trigonal ILaPt (P-3m1, No. 164) by r2SCAN meta-GGA => bulk modulus B0 18 GPa
Ge(TeO3)2 (P21/c) by r2SCAN meta-GGA => ion-clamped dielectric constant (r²SCAN) 3.58
normal spinel magnesium thioindate by r2SCAN meta-GGA => formation energy from the elements -1.05 eV atom⁻¹
MgGeTeO6 (P-31c) by r2SCAN meta-GGA => bulk modulus B0 138 GPa
tetragonal AlCuHg2S4 (I-42m, No. 121), temperature: 300 by r2SCAN+rVV10 => LTC in the direction of easiest heat flow at room temperature from the phonon Boltzmann equation at the r2SCAN level 1.03 W/mK, isotope-pure κph at room temperature, averaged over directions (BTE, r2SCAN) 0.86 W/mK, relative weight of four-phonon processes in the scattering of heat-conducting phonons at room temperature (r2SCAN Boltzmann transport) 35.7 %, κ-weighted median phonon MFP (r2SCAN, BTE, 300 K) 4.2 nm, phononic thermal conductivity κph parallel to the crystallographic a axis at room temperature from the BTE at the r2SCAN level 1.03 W/mK, lattice thermal conductivity along the b axis at room temperature (BTE, r2SCAN) 1.03 W/mK
tetragonal Al5ScTi2 (P4/mmm, No. 123) by PBEsol with the coupling to phonons => Sommerfeld constant γ 19.89 mJ/(mol K²)
hexagonal Al3Ge2IrY3 (P-62m, No. 189) by r2SCAN meta-GGA => cell volume per atom 19.7 A^3/atom
orthorhombic BeBiHf (Cmcm, No. 63) by r2SCAN+rVV10 => current spin polarisation (positive for majority spin) 0.00 %, √⟨v_F²⟩ 6.65 10⁵ m/s, minimum plasma energy ħω_p over all directions 1.76 eV, ρλ figure of merit 20.6 10⁻¹⁶ Ω m², resistivity–mean free path product along the most favorable axis 10.4 10⁻¹⁶ Ω m², ρ × λ (worst-case axis) 82.7 10⁻¹⁶ Ω m²
delta-Ce11O20, (1-20) surface plane by r2SCAN meta-GGA => surface energy 0.80 J m⁻²
rhombohedral Cd4Se5Zn (R3m, No. 160) by MPB, on r2SCAN with the gap of HSE06 => minimum center-to-center spacing of two waveguides at a wavelength of 1550 nm 1603 nm
tetragonal CaLi2S4Si (I-42m, No. 121) by r2SCAN meta-GGA => ε_inf 4.51, min ω_opt(Γ) 130 cm-1, highest Γ-point phonon frequency including LO–TO splitting 571 cm-1, average frequency ω_avg of the polar lattice vibrations 154 cm-1
rhombohedral Ca3NaO6Ru (R-3c, No. 167), temperature: 300, mass of: Na, mass: 200.0 by Boltzmann equation in r2SCAN, with Na's mass set to 200 (remark: without scattering by spins) => b-axis lattice thermal conductivity at room temperature (BTE, r2SCAN) with the atomic mass of one element changed 2.82 W/mK, c-axis lattice thermal conductivity at room temperature from the Boltzmann transport equation in r2SCAN with the atomic mass of one element altered 4.49 W/mK
Mn5Co6Ga (Cmmm), j: 1.3, double counting: fixed, bands: r2scan, kelvin: 600, wavelength: 5000 by r2SCAN+DMFT at 600 K with J = 1.3 eV and a fixed double counting, paramagnetic, from the conductivity under 0.5 eV => ħω_p (DMFT, σ(ω) integrated from 0 to 0.5 eV) 3.72 eV
Tc2MnSi (Fm-3m) by r2SCAN meta-GGA => highest magnetic moment on any atom 2.59 μ_B, saturation magnetisation μ_0M_s 0.00 T, spin polarization ratio at the Fermi energy (absolute value) 0.00 %, energy gain of the FM state over the most stable alternative spin configuration -60 meV per magnetic atom
alpha-stannous selenide (Pnma, No. 62) by HSE06 hybrid DFT => calculated VBM–CBM gap 1.04 eV; vs measured: band gap = 0.9 eV (Pnma, indirect)
hexagonal GaN3Ti4 (P63/mmc, No. 194) by r2SCAN meta-GGA => formation energy from the elements -1.65 eV atom⁻¹
Sr3Ir (Cmcm) by r2SCAN meta-GGA => cell volume per atom 36.6 A^3/atom
orthorhombic Sr2Si (Pnma) by r2SCAN meta-GGA => ion-clamped dielectric constant (r²SCAN) 12.42
trigonal CdMg4Te5 (P3m1, No. 156) by r2SCAN+rVV10, harmonic => lowest cell-doubling phonon frequency (r2SCAN, negative if imaginary) 7 cm-1, ω_max(Γ) (r2SCAN, no LO-TO splitting) 286 cm-1, lowest zone-centre optical mode frequency calculated with r2SCAN (negative if imaginary) 14 cm-1, ⟨ωph⟩ (r2SCAN) 148 cm-1, E_ZPE (r2SCAN) 27.5 meV atom⁻¹, upper bound over lower bound of the lowest forbidden phonon frequency range (DFT-r2SCAN, 1 if there is none) 1.07
monoclinic SiSe2 (silicon(IV) selenide) (P21/c, No. 14), wavelength: 280, thickness: 2000, diameter: 50, bias: 3, gap: HSE06, bands: semilocal by a photodiode's simulation (drift-diffusion, with HSE06's gap and AMSET on r2SCAN's bands) => PD bandwidth 2.75 GHz, quantum efficiency at a wavelength of 280 nm 100 %, bandwidth-efficiency product 2.75 GHz, saturation current density J_sat 99.8 A/cm²
trigonal CdMg2O3 (P-3m1, No. 164) by r2SCAN meta-GGA => ion-clamped dielectric constant (r²SCAN) 3.76
orthorhombic Ba3Sn5 (Cmcm, No. 63) by anisotropic Eliashberg theory in PBEsol => critical temperature within the anisotropic Migdal–Eliashberg formalism 0.6 K
scheelite-type BaMoO4 (I41/a) by a photodiode's simulation (drift-diffusion, with HSE06's gap and AMSET on r2SCAN's bands) (remark: for evenly absorbed light, since the calculation absorbs none) => PD bandwidth 0.12 GHz, saturation current density J_sat 32.9 A/cm²
AgCd2InS4 (Pmn21) by r2SCAN meta-GGA => ion-clamped dielectric constant (r²SCAN) 5.84